Simulation summary

Formula, Symmetry, Case, Theory, Result, observed
intermetallic Fe4Ni5Al10, "R-3m, #166", -, DFT (r2SCAN), density 5.66 g/cm³; energy above competing phases 47 meV/atom; cohesive energy 4.55 eV/atom; states at Fermi level 0.31 per eV per atom, -
Ba12Lu22AgScO48, "P1, #1", -, DFT (r2SCAN), density 8.51 g/cm³; energy above competing phases 60 meV/atom; cohesive energy 6.55 eV/atom, -
CsTh2Te2S, "P-3m1, #164", -, DFT (r2SCAN), density 7.19 g/cm³; cohesive energy 4.99 eV/atom; states at Fermi level 0.355 per eV per atom, -
cesium yttrium fluoride CsY3F10, "Fm-3m, #225", -, r²SCAN+rVV10, density 4.98 g/cm³; energy above competing phases 6 meV/atom; cohesive energy 5.97 eV/atom, -
scandium niobium carbide ScNb3C3, "I4_132, #214", -, DFT (r2SCAN), density 6.56 g/cm³; energy above competing phases 38 meV/atom; cohesive energy 7.29 eV/atom; states at Fermi level 0.30 per eV per atom, -
GdCuGe24Si32BP5, "P1, #1", -, DFT (r2SCAN), density 3.79 g/cm³; energy above competing phases 123 meV/atom; cohesive energy 4.25 eV/atom, -
D03 Ta3W, -, -, DFT (r2SCAN), density 17.36 g/cm³; energy above competing phases 24 meV/atom; cohesive energy 8.00 eV/atom; states at Fermi level 0.98 per eV per atom, -
magnesium nickel hydride Mg2NiH4, "C2/c, #15", -, DFT (r2SCAN), density 2.77 g/cm³; energy above competing phases -57 meV/atom; cohesive energy 2.79 eV/atom, density 2.72 g/cm³
intermetallic RePd2, "P-3m1, #164", -, DFT (r2SCAN), density 15.05 g/cm³; energy above competing phases 97 meV/atom; cohesive energy 5.18 eV/atom; states at Fermi level 0.94 per eV per atom, -
HPC-Bi2O3, -, no spin, DFT (r2SCAN), density 10.15 g/cm³; cohesive energy 3.85 eV/atom, "Bi2O3 (P21/c): cohesive energy 1735.6 kJ/mol, or 3.5977 eV per atom (298 K, standard enthalpy of atomisation); Bi2O3 (bismite, P21/c): density 9 g/cm³"
TiB3O6, "P6_3/m, #176", -, DFT (r2SCAN), density 2.43 g/cm³; energy above competing phases 45 meV/atom; cohesive energy 6.71 eV/atom, -
MgGe4Se5, "R-3m, #166", -, r²SCAN+rVV10, density 5.41 g/cm³; energy above competing phases 89 meV/atom; cohesive energy 3.56 eV/atom, -
lithium magnesium indium telluride LiMg2InTe4, "I-42m, #121", -, r²SCAN+rVV10, density 4.24 g/cm³; energy above competing phases 3 meV/atom; cohesive energy 3.11 eV/atom, -
Co2TaN3, Cmc21, -, DFT (r2SCAN), density 7.89 g/cm³; cohesive energy 5.69 eV/atom, -
intermetallic LaTa2Ru3, "I4/mmm, #139", -, DFT (r2SCAN), density 12.35 g/cm³; cohesive energy 6.84 eV/atom; states at Fermi level 0.551 per eV per atom, -
Sr4GeSi3O8(OH)8, "P2, #3", -, DFT (r2SCAN), density 3.63 g/cm³; energy above competing phases 7 meV/atom; cohesive energy 5.09 eV/atom, -